Within r²SCAN+D4+SOC, Cd₂Hg₄S₃Se₃ (space group #8) is found to have a formation energy of -0.44 eV/atom. Within OFR2, BaRhIrSn2 (space group P4/nmm) (remark: doubtful: it includes the strain energy of another functional's geometry) is found to have a formation energy of -0.55 eV/atom. Within MACE-MPA-0 (machine-learned potential), intermetallic FeCo₇Ni₂ (space group #156) is found to have a formation energy of 0.02 eV/atom. Within HSE06, the lanthanum indium oxide LaInO (space group #129) (remark: doubtful: it includes the strain energy of another functional's geometry) is found to have a formation energy of -2.18 eV/atom.